Calculated properties

CoFeMo3CrB4 in Pm / SevenNet-l3i5 (machine-learned potential) / bulk elastic modulus 296 GPa
ZrNCl in R-3m, sheet, 2 layers / HSE06 / conduction band minimum below the vacuum level 4.42 eV
ordered Al0.75Ga0.25As in P-43m / MACE-MPA-0 (machine-learned potential) / AlAs–GaAs mixing energy (F-43m endmembers as reference) -1.956 meV per atom
GaAl7CaBa in P2 / PBE / average volume per atom 22.6 Å³/atom
rock-salt NiH, (001) facet, 5.6 Å film / WC / calculated VBM–CBM gap 0.00 eV
rock-salt NaF in Fm-3m / HSE06@PBE / calculated widest gap in the density of states around EF 8.447 eV / calculated energy gap between occupied and unoccupied states 8.447 eV; vs experiment: band gap 11.5 eV (approximate)
In2Te5 in Cmc21, sheet, 1 layer / PBE+D3(BJ) / E_vac − E_VBM 4.96 eV
CdBiS2Br in C2/m, (100) surface, 19.9 Å film / HSE06@PBE / conduction band minimum below the vacuum level 3.94 eV
Sn2Ag in Fm-3m, (111) facet, 3.9 Å film / PET-OMat-S (machine-learned potential) / surface energy γ 0.32 J m-2
SnPbSSe in R3m / r²SCAN0 (remark: doubtful: the step to a band edge, which was taken from another method's bands, may not hold here) / calculated widest gap in the density of states around EF 0.557 eV / calculated energy gap between occupied and unoccupied states 0.557 eV
SnFe3 in P63/mmc, (0001) facet, 8.5 Å film / WC / magnetic moment 1.75 Bohr magnetons per atom
GeSi2 in C2/m, (100) facet, 5.8 Å film, hydrogen-capped / HSE06 / calculated VBM–CBM gap 2.25 eV
Cd3Pd in Pm-3m / vdW-DF-cx (remark: doubtful) / DOS within ~0.2 eV of EF 0.299 states/eV per atom
W2MoReS8 in Pmm2 / SCAN / DOS within ~0.4 eV of EF 0.231 states/eV per atom
Pb5SnS4Se2 in Cmmm / MACE-MPA-0 (machine-learned potential) / arithmetic mean of the Voigt and Reuss shear moduli 21.42 GPa / Young's modulus E in the Hill approximation 55.92 GPa / Γ-point frequency of the computational cell's topmost phonon branch 186.6 cm^-1 / Pb3S2Se–Sn3S2Se mixing energy (I4/mmm endmembers as reference) -1.720 meV per atom / isotropic Poisson ratio (VRH) 0.305 / polycrystalline longitudinal sound velocity 3.269 km/s
ordered CdS0.5Se0.5 in R-3m, (11-20) facet, 6.0 Å film / PBE / average nearest-neighbour interatomic distance 2.736 Å / film thickness measured between the outermost atomic centers 4.041 Å / separation of the closest pair of atoms 2.691 Å
FeRbTe2 in C2/c / PBE0 / calculated widest gap in the density of states around EF 2.222 eV / calculated energy gap between occupied and unoccupied states 2.222 eV / max. atomic spin moment ms 3.542 Bohr magnetons
Li4SiO4 in Cmcm / PBE / transverse acoustic velocity vT in polycrystalline form 4.826 km/s / Debye temperature from elastic constants 760.3 K
NbTaAg2O6 in R-3, (11-20) facet, 10.9 Å film / PBEsol / surface energy γ 0.78 J m-2
BiSi2NbO8 in I-4m2 / PBEsol (remark: without LO-TO splitting) / highest-frequency Γ mode without LO–TO splitting 1039 cm^-1
Ta2Te in P4/nmm, isolated sheet, 1 layer / rev-vdW-DF2 / cleaving energy 0.51 J m-2
Pt2Zr2GeSi in R3m / PBE / E_f -1.02 eV atom⁻¹
MoS2, Fe substituting for Mo in a sheet, 1 in 12 / PBE / max. atomic spin moment ms 1.177 Bohr magnetons
CdSb4 in P21/c, (001) facet, 4.5 Å film / RPBE / conduction band minimum below the vacuum level 3.42 eV
FeTeS in Pmn21 / optB86b-vdW (remark: doubtful) / electron band mass 1.38 mₑ
NiMo in P4/mmm, (110) facet, 11.1 Å film / PBEsol / vacuum work function 4.37 eV
cubic Laves phase Ir2Y, Pd_{Ir} center, 1 in 16 / PET-MAD-S 1.6 (machine-learned potential) / substitution energy -0.01 eV
Ga2NiS4, V_{Ni}^{0} center in a sheet, 28-atom cell, from the pure elements / SevenNet-0+D3(BJ) (machine-learned potential) / ΔEf 1.13 eV
TlBiSeTe in R3m, (11-20) surface, 6.6 Å film / optB88-vdW (remark: doubtful: it includes the strain energy of another functional's geometry) / surface energy γ 0.57 J m-2
Heusler Fe2MnSi / LDA / magnetic moment 0.75 Bohr magnetons per atom; vs experiment: saturation moment per atom 0.44 μB (L21, spontaneous magnetisation at 4.2 or 5 K)
GaIn2P3 in P3m1, Hg_{In} center (site 2 of 2), 1 in 8 / PBE+D3(BJ) / calculated widest gap in the density of states around EF 0.568 eV / calculated energy gap between occupied and unoccupied states 0.000 eV
Ta3Hf2C5 in R-3m, N_{C} center (site 2 of 3), 6.67% N / PBEsol / DOS within ~0.4 eV of EF 0.258 states/eV per atom